1. A-type lanthanum oxide, nitrogen-fluorine pair (N_{O}–F_{O}), charge -1, spin 1/2, on the O site with 6 La at a mean 2.73 Å and the O site with 4 La at a mean 2.39 Å, about Cs symmetry, nucleus: La with 6 O at 2.37 to 2.97 Å and 1 N at 2.40 Å, 3.82 Å from the atom with the most spin: HSE06 (remark: hardly checked against measurements for such a metal; this charge is never the stable one; the defect's images may have set the spin's place; the orbital term is left out, and may be large; the isotropic part lacks core polarization) principal ¹³⁹La hyperfine coupling of smallest magnitude 4.07 MHz, principal ¹³⁹La hyperfine coupling of second-largest magnitude -12.1 MHz, largest-magnitude principal value of the HFC tensor A(¹³⁹La) -13.8 MHz